First-principles data

| formula | space group | system | method | result |
|---|---|---|---|---|
| barium strontium aluminum oxide BaSr2AlO | Pmmm | neutral vacant strontium site, 30-atom simulation cell | HSE06 | average DOS within approximately ±0.4 eV of the Fermi level 0.589 states/eV per atom |
| Sc2Cu2In | P4/mbm | Ni substituting for Cu, 1 in 12 | r²SCAN+SOC | average DOS within approximately ±0.4 eV of the Fermi level 0.631 states/eV per atom |
| Co3Ni4Cu | P4mm | Rh substituting for Co (next to 8 Co and 4 Cu), 16.7% Rh | PBEsol | average DOS within approximately ±0.4 eV of the Fermi level 1.236 states/eV per atom; electron spin polarization in an energy window around E_F -55.56 %; net spin magnetic moment per cell 13.56 μ_B; largest atomic spin magnetic moment 1.713 μ_B |
| intermetallic YPdAuAg | I-4m2 | neutral vacant yttrium site, 32-atom simulation cell | r²SCAN+SOC | average DOS within approximately ±0.4 eV of the Fermi level 0.408 states/eV per atom |
| intermetallic TaW2Mo | Pmmm | - | BEEF-vdW | average DOS within approximately ±0.4 eV of the Fermi level 0.462 states/eV per atom |
| SrNi4SbAs2 | P4/mmm | - | SOGGA | average DOS within approximately ±0.4 eV of the Fermi level 0.773 states/eV per atom |
| zirconium ruthenium platinum germanide Zr2RuPtGe2 | Pmc21 | - | PBEsol | average DOS within approximately ±0.4 eV of the Fermi level 0.593 states/eV per atom; mixing enthalpy with respect to Pnma ZrRuGe and Pnma ZrPtGe 1.459 meV per atom |
| intermetallic TiAl3 | I4/mmm | cadmium replacing titanium (site 2 of 2), x_Cd = 25% | r2SCAN | average DOS within approximately ±0.4 eV of the Fermi level 0.443 states/eV per atom |
| tantalum selenide TaSe2 | C2/m | - | rev-vdW-DF2 | average DOS within approximately ±0.4 eV of the Fermi level 0.513 states/eV per atom |
| intermetallic Ti4RhCo | P4/mmm | neutral vacant rhodium site, 24-atom simulation cell | LDA | average DOS within approximately ±0.4 eV of the Fermi level 0.942 states/eV per atom; largest atomic spin magnetic moment 0.000 μ_B |
| intermetallic NbIr7 | Fm-3m | silver replacing iridium (next to 12 Ir), 1/28 substitution | PBEsol | average DOS within approximately ±0.4 eV of the Fermi level 0.722 states/eV per atom |
| Pd3Ni3Ag2AuIn6 | R3 | - | r2SCAN | average DOS within approximately ±0.4 eV of the Fermi level 0.475 states/eV per atom; mixing enthalpy with respect to P3m1 PdNiAuIn2 and P3m1 PdNiAgIn2 0.999 meV per atom |